Task: estimate the RPBE//rev-vdW-DF2 result for HCO(ads) → CO(ads) + H(ads) on Si-terminated IrSi(011) (axes b < a < c) (remark: not checked against measurements).
Answer: reaction energy with each species adsorbed separately -0.16 eV

Task: estimate the transition-state theory on r2SCAN+rVV10 result for the reaction [C5H9O2]* + HfCp(NMe2)3 → NMe2* + [C5H9O2]Hf(C5H5)(NMe2)2 (HfCp(NMe2)3 = (cyclopentadienyl)tris(dimethylamido)hafnium) at a full inhibitor layer of pivalic acid (bound by tBuCOOH + OH* → C5H9O2* + H2O; 2.8 per nm²), less one molecule per cell, on a-SiO2 (4.1 OH/nm²) (1.45 nm² cell, gas at 10 Pa) (remark: not checked against measurements; from a constrained structure, not a true saddle; one patch of a glass that a learned potential made; the slab has a lower form; with estimated vibrations).
Answer: log10 of the first-order pre-exponential factor for reaction of the adsorbed species in s⁻¹ at 250 °C 10.5 and log10 of the surface reaction rate constant relative to the adsorbed state, k in s⁻¹, T = 250 °C -6.9

Q: What does r2SCAN+rVV10 give for AlN with 4.17% cation-site Gd doping in the layered-hexagonal (h-BN-type) phase, layers held planar (stress-free, one quasi-random Al46Gd2N48 cell)?
A: The unit-cell volume per cation site is 20.07 Å3 and the axial ratio is 1.266.

Q: What does RPBE give for Si substituting for Mo at the coincidence interface of tetragonal MoSi2(110) with Ti(0001) (one antisite atom per 0.71 nm², matched at 4:9 surface cells, rotated by 0.1°, Ti strained by 2.8% and 2.5%) (remark: the same calculation in r2SCAN missed its lab check; an idealized interface, with no sites tried inside the Ti; a lower, rearranged form isn't counted; the conductor would break within itself first)?
A: The antisite-induced change in work of separation (Rice–Wang, per atom, antisite on the Ti fracture surface, negative if embrittling) is 0.18 eV.

Task: estimate the PBEsol (partly with r2SCAN force constants) + T-matrix and Boltzmann transport result for F at the O position in baddeleyite-type HfO2 (threefold O site, charge +1, no free-carrier scattering, averaged over directions) (remark: the same calculation in r2SCAN missed its lab check on dopants that give free carriers; the defect's scattering is probably a little low; the host's anharmonic force constants fit less well than usual).
Answer: κph (T = 300 K, n_def = 1 × 10¹⁷ cm⁻³) 13.1 W/(m K), κ_lat(300 K) at a defect concentration of 1×10¹⁸ cm⁻³ 13.1 W/(m K), lattice heat conductivity for 1 × 10¹⁹ defects per cubic centimeter at 300 K 13.1 W/(m K), lattice contribution to the thermal conductivity at 300 K with 1 × 10²⁰ defects per cm³ 12.6 W/(m K) and phonon thermal conductivity at 300 K and a defect density of 1 × 10²¹ cm⁻³ 10.1 W/(m K)

Task: estimate the r2SCAN+rVV10 result for the reaction O-H* + Hf(MeCp)2Me(OMe) → O-Hf(MeCp)2Me* + MeOH (Hf(MeCp)2Me(OMe) = methoxo(methyl)bis(methylcyclopentadienyl)hafnium) on amorphous TiO2 with 4.1 OH per nm² (1.46 nm² cell) (remark: not checked against measurements; one patch of a glass that a learned potential made).
Answer: energy of the adsorbed products relative to the separated reactants -1.44 eV, energy of the separated products relative to the separated reactants -1.13 eV and E_des of the gaseous product 0.31 eV

Q: What does B2GP-PLYP-D3(BJ)//ωB97X-D3(BJ) give for gaseous HfCp(NH2) (name: amido(cyclopentadienyl)hafnium) (remark: not checked against measurements)?
A: The vertical IP is 6.15 eV and the adiabatic ionization energy is 5.89 eV.

Task: estimate the transition-state theory on rev-vdW-DF2//r2SCAN+rVV10 result for the reaction SiPh(OMe)3 → SiPh(OMe)2* + OMe* (SiPh(OMe)3 = trimethoxy(phenyl)silane) on bare Mo(110) (1.12 nm² cell, gas at 10 Pa) (remark: this method missed its lab check on sticking probabilities; crowded by its periodic images).
Answer: Arrhenius activation energy of the reaction from the adsorbed state at 250 °C 0.41 eV, log10 of the surface reaction rate constant relative to the adsorbed state, k in s⁻¹, T = 250 °C 8.2, log10(k_rev/s⁻¹) at 250 °C 3.0 and log10 of the one-way (forward) rate per site in s⁻¹ at 250 °C, with no reverse reaction 4.2

Task: estimate the r2SCAN + T-matrix and Boltzmann transport result for C in an interstitial position in diamond cubic Si (neutral, 1e20 defects/cm³, 300 K, relaxation-time approximation) (remark: this method missed its lab check; rough, as its electronic state depends on the k-points; rough, as an atom is too loosely held to be harmonic).
Answer: frequency at which the cumulative κL reaches 50% of its total 1.5 THz and phonon mean free path at 50% cumulative thermal conductivity 960 nm

Task: estimate the HSE result for wurtzite GaN doped with 50% In on the cation sites (stress-free, one quasi-random Ga24In24N48 cell) (remark: the same calculation in r2SCAN+rVV10 missed its lab check).
Answer: ε∞ (E ⊥ c) 5.88 and high-frequency dielectric constant parallel to the c axis 6.06

Task: estimate the scalar-relativistic ωB97M-V result for the isolated neutral Rh–La diatomic system (lowest electronic state found, head-on collision, by centre-of-mass energy) (remark: not checked against measurements).
Answer: closest-approach distance at 1 eV 1.698 Å, closest-approach distance at 3 eV 1.657 Å, closest-approach distance at 10 eV 1.556 Å, closest-approach distance at 30 eV 1.402 Å, closest-approach distance at 100 eV 1.183 Å and closest-approach distance at 300 eV 0.967 Å

Q: What does r²SCAN give for P in an interstitial position in Ru [P63/mmc] (remark: not checked against measurements)?
A: The site energy of P relative to its most favourable site, E_f − E_f,min is 2.96 eV.

Q: What does HSE06 on r2SCAN geometries give for an In atom (neighbours O at 2.10, 2.11, 2.13, 2.19, 2.25 and 2.29 Å; nearest metal Ga at 3.07 Å; 4.93 Å from the defect) at an O vacancy (charge +1; the missing O was bonded to 1 In, 1 Ga and 1 Zn; nearest metals Ga at 1.9 Å, Zn at 2.5 Å, In at 2.6 Å, In at 3.1 Å and Ga at 3.4 Å) in amorphous indium gallium zinc oxide with an atomic ratio of In:Ga:Zn = 3:2:1 (remark: not checked against measurements; a learned potential made the glass; it may ionize in a larger cell; this method's Ga and In couplings were 30 to 70% too small in two measured radicals; the isotropic part lacks core polarization; this form is never the stable one in HSE06)?
A: The ¹¹⁵In Fermi contact hyperfine coupling is 67.6 MHz, the ¹¹⁵In hyperfine interaction along the principal axis of weakest coupling is 65.9 MHz, the second-strongest principal hyperfine coupling to the indium-115 nucleus is 66.1 MHz and the ¹¹⁵In hyperfine coupling tensor principal component (largest in magnitude) is 70.8 MHz.

Task: estimate the r2SCAN+rVV10 result for an N atom (bonded to 2 C and Zr, and to In of the surface) of intact adsorbed Zr(NMe2)4 on bare non-crystalline InGaZnO4 (coverage 0.86 per nm²) (remark: one small patch, and a learned potential made the glass; partly dissociated, with a bond stretched by over 18%).
Answer: length of the shortest nitrogen–carbon bond 1.47 Å, longest N-C bond distance 1.48 Å, d(N–Zr) 2.45 Å, N–In bond length to the surface 2.20 Å and vertical offset Δz from the highest non-H atom of the pre-adsorption surface 0.8 Å

Task: estimate the transition-state theory on HSE06-D3(BJ)//r2SCAN+rVV10 result for the reaction O-H* + MoO2Cl2 → O-MoO2Cl* + HCl at a full inhibitor layer of butanal (bound by butanal + H* → C4H9O*; 3.0 per nm²) on hydroxylated monoclinic ZrO2(-111) facet bearing 4.5 bridging OH groups per square nanometer (1.33 nm² cell, gas at 10 Pa) (remark: not checked against measurements; a lower path may exist; from a constrained structure, not a true saddle; other bonds change too; the top may be a constrained point on the way into the layer; with estimated vibrations).
Answer: log₁₀ of the net reaction rate per surface site (s⁻¹) at 250 °C, side reactions ignored 2.4, log₁₀ of the net reaction rate per surface site (s⁻¹) at 400 °C, side reactions ignored 1.6 and log₁₀ of the net reaction rate per surface site (s⁻¹) at 550 °C, side reactions ignored 1.1

Task: estimate the ωB97M-V/SMD//B3LYP-D4 result for Si–O bond cleavage in Si(OSiH3)2(OH)-OSiH3 (a cluster model of SiO2) by NH3 in aqueous solution (3 further explicit waters, etchant at 1 mol/L, associative path) (remark: this method missed its lab check).
Answer: effective activation Gibbs energy at 25 °C (maximum rise above the lowest preceding minimum, reactants included) 113.2 kJ/mol, base-10 logarithm of the per-bond Eyring rate in s⁻¹ at 25 °C and an etchant concentration of 1 mol L⁻¹ -7.0 and log10 of the dilute-limit bimolecular TST rate constant per bond in M⁻¹ s⁻¹ at 25 °C -7.0

Task: estimate the HSE06 ΔSCF on r2SCAN+rVV10 geometries result for a Ru atom (in C8H8O2Ru; bonded to 6 C, and to N of the surface) of the adsorbed product of the step Ru(chd)(CO)3 → Ru(chd)(CO)2* + CO (chd = 1,3-cyclohexadiene) on Si3N4(0001) (β phase, NH2: 6.0 nm⁻², NH: 6.0 nm⁻²) (coverage 0.67 per nm²) (remark: not checked against measurements; the product may have lower forms; less sure for a transition metal in a compound).
Answer: core-level Ru 3d5/2 binding-energy shift (relative to Ru bonded to 7 C in gaseous Ru(chd)(CO)3) -2.38 eV

Task: estimate the rev-vdW-DF2 result for a 3-atom Ir cluster on monolayer h-BN (lowest form found, unreacted with the surface) (remark: the same calculation in r2SCAN+rVV10 missed its lab check).
Answer: average adatom–adatom binding energy per atom of the cluster, isolated-adatom reference (positive = attractive) 2.61 eV, energy to remove one atom from the cluster as an isolated adatom 3.94 eV, per-atom energy with the bulk metal as zero 4.08 eV and average binding energy per atom of the supported cluster, free-atom reference (positive = bound) 3.63 eV

Task: estimate the PBE0-D3(BJ)//ωB97X-D3(BJ) result for gaseous PS (name: phosphorus monosulfide) (remark: not checked against measurements).
Answer: vertical IP 8.18 eV, adiabatic ionization energy 8.11 eV, vertical electron affinity 1.47 eV, adiabatic electron affinity 1.65 eV and negative-ion vertical detachment energy 1.77 eV

Q: What does r2SCAN on HSE06 geometries give for a vacancy of In next to a vacancy of P in zinc-blende InP [F-43m] (charge +1, spin 1/2, about Cs symmetry, nucleus: P with 3 In at 2.55 to 2.56 Å, with the most spin)?
A: The Voronoi atomic spin population ρ is 0.689 electrons.

Task: estimate the r²SCAN result for silicon (space group Fd-3m) with a substitutional tellurium concentration of 1.5×10²¹ atoms/cm³ (3.12 at.%) (periodic array of neutral dopants, at the undoped r2SCAN lattice) (remark: not checked against measurements).
Answer: computed band gap change due to dopant-induced lattice strain alone 0.027 eV

Task: estimate the r²SCAN result for a freestanding 3.1 nm (111) film of Cu [Fm-3m] (15 atomic layers, with 9 F atoms/nm² adsorbed in an ordered layer on the top face, 300 K, current along [1-21]) (remark: not checked against measurements).
Answer: ballistic conductance per unit width 39.6 G₀/nm, ballistic Landauer conductance per cross-sectional area G/A 0.991 ×10¹⁵ S/m², ballistic conductance per area normalized to the bulk value 0.879, conductivity normalised by its bulk value at the same constant τ 0.757 and ballistic conductance ratio G/G_clean (same crystallographic direction) 0.912

Q: What does HSE give for PbInRh3S2 [R-3m] (r2SCAN structure)?
A: The areal ballistic conductance for transport normal to the (0001) plane is 0.0694 ×10¹⁵ S/m², the areal ballistic conductance for transport normal to the (10-10) plane is 0.131 ×10¹⁵ S/m², the areal ballistic conductance for transport normal to the (11-20) plane is 0.130 ×10¹⁵ S/m² and the areal ballistic conductance for transport normal to the (10-11) plane is 0.127 ×10¹⁵ S/m².

Q: What does HSE06+rVV10 on r2SCAN+rVV10 geometries give for single Ta adatom on a free-standing pristine 1T-HfSe2 monolayer (remark: not checked against measurements)?
A: The out-of-plane migration barrier through the layer from the landing site is 1.52 eV.

Q: What does HSE06 on r2SCAN+rVV10 geometries give for the AbA BcB AbA CaC AbA polytype of 5-layer MoS2 (sites lettered from the bottom, anions in capitals) (remark: not checked against measurements)?
A: The computed energy band gap is 1.5 eV.

Task: estimate the RPBE result for Cl substituting for Ru at the coincidence interface of RuAl(110) with Si-terminated 3C-SiC(111) (one solute atom per 1.64 nm², matched at 13:20 surface cells, rotated by 16.1°, SiC strained by 0.8% and -1.3%) (remark: the same calculation in r2SCAN missed its lab check; an idealized interface, with no sites tried inside the SiC; includes a transfer of charge that parted faces wouldn't have).
Answer: Δ(2γ_int) per solute atom in the Rice-Wang model, solute on the SiC fracture surface (negative = embrittling) -3.57 eV

Task: estimate the ωB97X-D3(BJ) result for gaseous Pd(PF3)⁺ (doublet, cation of: (trifluorophosphine)palladium).
Answer: Hirshfeld charge on Pd 0.70 e, net Hirshfeld charge of the PF3 fragment 0.30 e, Hirshfeld spin population ρ_spin(Pd) 0.85 and Hirshfeld spin population on the trifluorophosphine ligand 0.15

Task: estimate the PBE0-D3(BJ)/SMD//B3LYP-D4 with 12 explicit outer waters result for the formation of [Cu(CH2N5)(H2O)] and 3 H2O from [Cu(H2O)4]⁺ and CH2N5⁻ in aqueous solution (ligand, in any protonation state: 5-aminotetrazolate) (remark: the same calculation in ωB97M-V/SMD missed its lab check; the method's mean absolute error on like measurements is 2.2 log units).
Answer: base-10 logarithm of the binding constant K at 25 °C 7.2

Task: estimate the r2SCAN ΔSCF result for F at the O position paired with an O vacancy in cubic In2O3 (charge +1, atom: In with 4 O at 2.12 to 2.28 Å and 1 F at 2.52 Å, 1.9 Å from the defect) (remark: such values missed their lab check, which had only other elements).
Answer: In 3d initial-state CLS vs. the equivalent site in defect-free bulk 0.89 eV

Task: estimate the rev-vdW-DF2//r2SCAN+rVV10 result for the reaction RuO4 → RuO3* + O* at a full inhibitor layer of butanethiol (bound by BuSH → C4H9S* + ½ H2; 5.6 per nm²), less one molecule per cell, on pristine (100) surface of TiN (1.78 nm² cell) (remark: not checked against measurements; the inhibitors move aside, over an unknown barrier; the reference layer relaxed to a lower form).
Answer: energy of the adsorbed products relative to the separated reactants -4.11 eV

Q: What does HSE give for Sb at the N position in hexagonal GaN (in its lowest form at each charge) (remark: not checked against measurements)?
A: The relaxation volume in charge state 0 is 24.2 Å3, the formation energy sensitivity to equibiaxial tensile strain in the (001) plane for the defect with charge 0, ∂E_form/∂ε is -446 meV/% and the formation energy change per unit tensile strain under [100] uniaxial stress, defect charge 0 is -152 meV/%.

Q: What does GGA-PBEsol give for AlN with 2.08% cation-site B doping in the layered-hexagonal (h-BN-type) phase, layers held planar (stress-free, one quasi-random Al47BN48 cell) (remark: not checked against measurements)?
A: The total energy relative to the wurtzite structure is 204.6 meV per formula unit.